DFT results

- hydroxylated α-Al$_{2}$O$_{3}$(0001) surface with 15.3 bridging OH groups per nm², O atom (in a molecule with no bond to the surface; bonded to H and O; accepting an H bond from O, donating an H bond to O) of intact adsorbed H2O2, coverage 0.73 × 10¹⁴ cm⁻²: r2SCAN+rVV10 bond length O-H 1.01 Å, bond length O-O 1.45 Å, hydrogen-bond length from H to its acceptor (accepted from O) 2.05 Å, hydrogen-bond length from H to its acceptor (donated to O) 1.58 Å, height above the adsorbate-free surface's top heavy atom 2.4 Å
- slab of hexagonal wurtzite AlN(0001) in contact on both sides with the (0001) surface of short-circuited ruthenium electrodes, 8 cation planes thick, hcp Ru strained to fit the film, abrupt single-domain model, with 1 N added for each outermost cation at its top interface, polarized toward the top interface, planes counted from the interface that the polarization points away from: r2SCAN+rVV10 (remark: not checked against measurements) out-of-plane polar cation-anion offset in cation plane 1 0.56 Å, out-of-plane polar cation-anion offset in cation plane 2 0.59 Å, out-of-plane polar cation-anion offset in cation plane 3 0.59 Å, out-of-plane polar cation-anion offset in cation plane 4 0.59 Å, out-of-plane polar cation-anion offset in cation plane 5 0.59 Å, out-of-plane polar cation-anion offset in cation plane 6 0.59 Å
- reaction Sc(acac)3* → Sc(CH3C(O)CHC(CH2)O)(acac)2* + H* on Al/Sc-terminated Al3Sc(111) precovered with 2.5 CH3CH(CH2)CH3 per nm², 2.03 nm² cell, acac: acetylacetonate: rev-vdW-DF2 C-H distance in the transition state (breaking bond) 1.65 Å, magnitude of the transition state's imaginary frequency (rigid slab) 1092 cm-1, net Bader charge on the adsorbate in the transition state -3.48 e, zero-point correction to the forward barrier -0.18 eV
- N-for-O substitution in amorphous Ga-Zn oxide with 2 Ga to every 1 Zn, in place of an O atom that had two Ga neighbors at 1.82 and 1.95 Å and one Zn neighbor at 1.98 Å: DFT (r2SCAN) (remark: a learned potential made the glass; not checked against measurements, and a related check on crystals missed; one site in one model) transition level above valence band (+1/-1) 1.32 eV
- gas-phase reaction Ru(acac)2(CO) + SiH3OH → RuH(OSiH3)(acac)2(CO), second reactant: a molecular model of a lone silanol, in its smallest model; surface modeled: silica; acac: acetylacetonate: ωB97M-V//ωB97X-D3(BJ) (remark: not checked against measurements) activation enthalpy at 298 K (from separated reactants, singlet path) 118.6 kJ/mol
- β-Ga$_{2}$O$_{3}$, defect pair of the H interstitial and Ca at the Ga position ($\mathrm{H_{i}}$–$\mathrm{Ca_{Ga}}$), charge 0, on the Ga site with 6 O at 1.94 to 2.07 Å, atom: O with 1 H at 1.01 Å, 2 Ga at 1.90 to 2.07 Å and 1 Ca at 2.32 Å, 1.0 Å from the defect: r2SCAN ΔSCF (remark: such values missed their lab check) core-level O 1s binding-energy shift (relative to the same site in the perfect crystal) 1.64 eV, core-level O 1s binding-energy shift (relative to the mean over O's sites in the perfect crystal) 1.41 eV, initial-state part of the O 1s shift (relative to the same site in the perfect crystal) 1.13 eV, final-state (screening) part of the O 1s shift (relative to the same site in the perfect crystal) 0.51 eV
- clean C54 TiSi$_{2}$(001) surface, surface Si atom (bonded to Si and 4 Ti, and to Ti of the adsorbate; level with the adsorbate-free surface's top heavy atom) beside reacted Ti(NEtMe)4 (split into C9H24N3Ti (on Si and Ti) and C3H8N (on Ti)), coverage 0.64 × 10¹⁴ cm⁻²: RPBE ΔSCF on r2SCAN+rVV10 geometries (remark: its lab check passed, but had no case like this; the thin slab distorts; the surface is metastable, as it has a lower form; other products may be lower) core-level Si 2p3/2 binding energy (from the Fermi level, calibrated to one measured line) 98.79 eV, core-level Si 2p3/2 binding-energy shift (relative to the substrate's own line) -0.29 eV
- HCHO on the (110) surface of molybdenum precovered with 4.5 N(CH$_{3}$)$_{2}$ species per nm², lateral cell area: 1.12 nm²: optB88-vdW//rev-vdW-DF2 (remark: the same calculation in rev-vdW-DF2 missed its lab check on clean surfaces; the layer rearranges into a higher form than its reference, and a lower one may exist) adsorption energy (negative if bound) -1.94 eV, change in adsorption energy from the clean surface (positive if weaker) 0.39 eV
- clean Cu(111), surface Cu atom (bonded to 9 Cu, and to W of the adsorbate; 0.1 Å below the adsorbate-free surface's top heavy atom) beside the adsorbed product of the step WCl4* → WCl3* + Cl* (earlier: WCl5 dissociates at its bond to Cl), coverage 1.14 × 10¹⁴ cm⁻²: r2SCAN ΔSCF on r2SCAN+rVV10 geometries (remark: its lab check passed, but had no case like this; the product may have lower forms) core-level Cu 2p3/2 binding energy (from the Fermi level, calibrated to one measured line) 933.06 eV, core-level Cu 2p3/2 binding-energy shift (relative to the substrate's own line) 0.26 eV, initial-state part of the Cu 2p3/2 shift (relative to the substrate's own line) 0.51 eV, final-state (screening) part of the Cu 2p3/2 shift (relative to the substrate's own line) -0.25 eV
- rearranged bare monoclinic ZrO$_{2}$(001) after adsorption of 2.8 HF/nm², reaction HF(g) → HF(surface, split or whole), A = 1.07 nm² per surface cell: rev-vdW-DF2//r2SCAN+rVV10 (remark: not checked against measurements; a rebuilt layer, which a real surface needn't reach) mean reaction energy (from zero up to this coverage) -2.18 eV, mean reaction energy (from 0.9 per nm² up to this coverage) -2.03 eV
- cubic Sc$_{2}$O$_{3}$, Pt at the Sc position (PtSc), 24d site, 6-fold O coordination, mean distance 2.12 Å: DD-RSH-CAM (remark: spin-orbit coupling matters here, and is left out; less sure for a partly filled d or f shell; the carriers may be the host's own; a charge may not be stable; the host's gap may be too wide) transition level above valence band (+3/+2) 0.82 eV, transition level below conduction band (+3/+2) 6.46 eV
- clean Rh(111), Si atom (in C4H10NSi; bonded to N, and to 3 Rh of the surface) of reacted SiH3(NEt2) (split into C4H10NSi (on Rh) and 3 × H (on Rh)), coverage 1.01 × 10¹⁴ cm⁻²: PBEsol ΔSCF on r2SCAN+rVV10 geometries (remark: not checked against measurements; other products may be lower) core-level Si 2p3/2 binding-energy shift (relative to Si bonded to 3 H and N in gaseous SiH3(NEt2), after adding the adsorbate-free surface's work function) -1.74 eV
- clean Co(0001), surface Co atom (bonded to H and 9 Co, and to C of the adsorbate; level with the adsorbate-free surface's top heavy atom) beside the adsorbed product of the step NMe2* → MeN=CH2* + H* (earlier: NMe2 is adsorbed alone), coverage 1.19 × 10¹⁴ cm⁻²: r2SCAN on r2SCAN+rVV10 geometries (remark: the product may have lower forms) Bader charge of Co (ground state) 0.06 e, Bader charge of Co (with the core hole, counting its charge) -0.04 e, local spin moment of Co (ground state) 1.68 μB, local spin moment of Co (with the core hole) 0.45 μB
- N vacancy with added 2 H near the interface of pseudomorphic Al0.25Ga0.75N on GaN(0001), at a depth of 1.6 Å in GaN, measured from interface 1 between its Ga face (0001) and Al$_{0.25}$Ga$_{0.75}$N: DFT (r2SCAN) (remark: one site in one model; not checked against measurements) binding energy (positive if bound) relative to 2 separate atoms of interstitial H 5.3 Å into the GaN (Fermi level at mid-gap of GaN) 1.91 eV, binding energy (positive if bound) relative to 2 separate atoms of interstitial H 5.3 Å into the GaN (Fermi level at the CBM of GaN) 3.85 eV
- CO adsorbed on the bare (0001) facet of Re, 0.95 intact molecules per nm²: r2SCAN+rVV10 shortest bond from adsorbate C to surface Re 2.16 Å, largest change in C-O bond length on adsorption 0.064 Å
- an isolated pair of neutral La and Pb atoms, lowest electronic state found, head-on collision, by centre-of-mass energy: scalar-relativistic LDA (remark: not checked against measurements) distance of closest approach (at 300 eV) 1.051 Å, distance of closest approach (at 1000 eV) 0.789 Å, distance of closest approach (at 3000 eV) 0.581 Å
- amorphous In-Zn oxide (In:Zn = 1:1), O atom (bonded to 1 In and 3 Zn; 3.10 Å from the defect) at an O vacancy with one H 2.3 Å away (charge -1; as H on metal; the missing O was bonded to 1 In and 3 Zn; the metals nearest to the vacant site are In at 1.5 Å, Zn at 1.7 Å, Zn at 1.9 Å, Zn at 2.4 Å and Zn at 3.4 Å): LAK on r2SCAN geometries (remark: such values missed their lab check; a learned potential made the glass; it may ionize in a larger cell; metals trap two of the electrons, and in HSE06 such forms are almost never as stable as charge +1) quadrupole coupling C_Q of ¹⁷O -2.21 MHz
- BF3 adsorbed on bare bixbyite In2O3(111), coverage 0.56 per nm², intact: RPBE-D3//r2SCAN+rVV10 (remark: not checked against measurements) adsorption energy (negative if bound) -1.37 eV
- ZnTe:P (F-43m, N_P = 5.6×10²⁰ cm⁻³, 3.12% of Te sites), regular array of uncharged dopant atoms, r2SCAN+rVV10-optimized cell of the undoped host, spin-orbit effects omitted: LAK on r2SCAN geometries (remark: the same calculation in HSE06 missed its lab check) calculated change in the band gap on doping (between the host-like band edges) -0.037 eV
- ceria (CeO2) (Fm-3m), Ag on Ce's site: hybrid DFT (HSE06) distance from the Ag atom to its nearest neighbour, O (charge -3) 2.56 Å, displacement of the Ag atom from the lattice site (charge -3) 0.00 Å
- wurtzite GaN, defect pair of Mn at the Ga position and Ca at the Ga position (MnGa–CaGa), lowest-energy configuration for each charge state: DD-r2SCAN (remark: not checked against measurements) lowest principal value of the elastic dipole (positive if it expands the crystal) (charge -1, Fermi level at the valence band top) 12.0 eV, middle principal value of the elastic dipole (positive if it expands the crystal) (charge -1, Fermi level at the valence band top) 17.8 eV, highest principal value of the elastic dipole (positive if it expands the crystal) (charge -1, Fermi level at the valence band top) 18.8 eV
- a-In-Zn-O (cation ratio In:Zn = 5:1), O atom (bonded to 4 In; 3.52 Å from the defect) at interstitial H (charge -1; as a hydroxyl; nearest metals Zn at 2.4 Å, In at 2.6 Å, In at 2.6 Å, In at 2.7 Å and In at 2.9 Å): HSE06 on r2SCAN geometries (remark: such values missed their lab check; a learned potential made the glass; metals trap two of the electrons, and in HSE06 such forms are almost never as stable as charge +1; includes a lasting rearrangement of the glass) quadrupole coupling C_Q of ¹⁷O 3.37 MHz
- Ge on Zr's site in amorphous ZrB2, mean over sites: PBEsol on r2SCAN geometries (remark: not checked against measurements; a learned potential made the glass; some hops differ from the host atom's; sites were chosen for an easy hop of the host's atom) binding energy to a neighbouring Zr vacancy (positive if they attract) 0.20 eV
- P63mc AlN containing 3.0×10²¹ cm⁻³ of O_N substitutional defects (6.25% of N sites), neutral dopant in a 3m configuration, repeated periodically, cell clamped at the dopant-free r2SCAN lattice: DFT (r2SCAN) (remark: not checked against measurements) mean nearest-neighbor distance of O 1.935 Å, shortest nearest-neighbor distance of O 1.901 Å, longest nearest-neighbor distance of O 1.947 Å, displacement of O from the lattice site 0.10 Å, mean nearest-neighbor distance of the replaced atom in the undoped host 1.891 Å